DFT results

PBE0 predicts that substitutional La on the Zr site (LaZr) in m-zirconia (remark: the host may rearrange around La_Zr(+1)) has a (+/0) charge transition level above the VBM of 0.74 eV.
r²SCAN gives a self-trapped hole (STH) in Y2MoO3(SeO3)3 in P-1 a polaron binding energy of 0.62 eV, an energy level above the valence band maximum of 1.69 eV, a lattice distortion energy of 1.07 eV and an activation energy for hopping of 0.62 eV.
PBE0 gives a Ta–La defect pair (TaHf–LaZr) in HZO (HfZrO4) in Pc (an ordered alloy) (remark: some electrons of La_Zr–Ta_Hf(-4) may be the host's own; some electrons of Ta_Hf(-3) may be the host's own) a complex binding energy for (La_Zr-Ta_Hf)^{4-} formed from La_Zr^{-} + Ta_Hf^{3-} (> 0 is attractive) of 0.11 eV.
r²SCAN gives a disordered solid solution of LuBiSn2O7 in Fd-3m (remark: The cell didn't keep the structure that is given, since the atoms of one kind of site moved 0.22 Å together, so its values are those of a distorted form) a cell volume per atom of 13.2 Å^3/atom.
r²SCAN with HSE06 band edges predicts that antisite Nb on the Cu sublattice (NbCu) in CuNb13O33 in C2/m (remark: further charges may be stable; By its imaginary polar vibration the perfect crystal would distort at 0 K, and these numbers are for the undistorted form) has a number of unpaired spins in charge state +4 of 0.00, a number of unpaired spins in charge state +3 of 1 and a number of unpaired spins in charge state +2 of 0.00.
HSE predicts that the (111) face of GaMo4Te4Se4 in F-43m (outermost layer Ga, subsurface Se, from the bulk band edges) has an E_vac − E_CBM of 5.02 eV.
r²SCAN+rVV10 predicts that the (010) surface of AgAlTeSe in Cc (ending in AlSe over AgTe, from the bulk band edges) has an IP of 5.65 eV.
HSE predicts that CaFe2Cl6 in C2/m has a computed energy band gap of an isolated layer of 3.42 eV.